Calculated properties

We ran r2SCAN+rVV10 on rescaled rev-vdW-DF2 geometries on inward diffusion of O at the Si/Ti-terminated C54-TiSi2(131) surface (axes a < b < c, the most weakly bound atom of an adsorbed layer of 5.4 O atoms/nm² (4 per cell), with the others left on the surface, from its most stable site on the surface to that up to 2.15 Å deep) (remark: not checked against measurements; a lower route may have been missed; the saddle leads to a state with another adatom moved) and found that its overall barrier (without zero-point energy) is 2.00 eV.
When the etch step (*O)2SiF2 + HF(g) + NH3(g) → (*O)SiF3 + *OH + NH3(g) (HF breaking the Si-O back bond, with NH3 as the proton's relay) on α-quartz SiO2(0001) with a geminal silanol density of 9.7 × 10^14 OH/cm² (1.44 nm^2 surface supercell) is calculated with ωB97M-V//r2SCAN+rVV10 (remark: r2SCAN+rVV10 missed its lab check on barriers; a barrierless path may exist; a better way to the gas may need less; a higher saddle may lie on the way; the saddle covers only a later part of the step), the overall barrier (largest rise from any state to a later one, desorption included) is 1.33 eV.
When near-surface S out-diffusion in Pd(111) (1.7 S atoms/nm², from the most stable subsurface site within 2.15 Å of the surface to the most stable surface site) is calculated with BEEF-vdW on rescaled rev-vdW-DF2 geometries (remark: not checked against measurements; a host atom moved far off its site), the overall barrier (without zero-point energy) is 0.39 eV.
We ran rev-vdW-DF2 on F migration toward the interior of RhAl at its Al/Rh-terminated (110) facet (the most weakly bound atom of an adsorbed layer of 10.6 F atoms/nm² (8 per cell), with the others left on the surface, from its most stable site on the surface to that 2.15 to 4.3 Å deep) (remark: not checked against measurements; the layer reconstructs the surface, and other reconstructions may be lower; metastable, as a structure with another adatom moved lies lower) and found that its overall barrier (without zero-point energy) is 4.31 eV, its zero-point correction to the barrier is 0.01 eV and its rate prefactor (300 °C) is 1.7e+12 s⁻¹.